CoAuSn8 in C222 was studied in LAK, where its density of states within about 0.2 eV of the Fermi level equals 0.304 states/eV per atom.

Within GGA-PBEsol, a sheet of VWS2Se2 is found to have a lattice constant a of 3.213 Å, a lattice constant b of 5.582 Å, a mean distance to the nearest neighbour of 2.390 Å, a height between the outermost atoms of 3.138 Å, a shortest distance from W to its first shell of neighbours of 2.369 Å and a longest distance from W to its first shell of neighbours of 2.517 Å.

FeNi2TeO6 in R3 (biaxial ε∥ = -2%, (0001) plane) was studied in PET-OMat-S (machine-learned potential) (remark: not the ground state), where its volume equals 10.8 Å³ per atom.

Within r2SCAN+rVV10, SnSi2O6 in C2 is found to have a mean electron mass of 0.55 electron masses.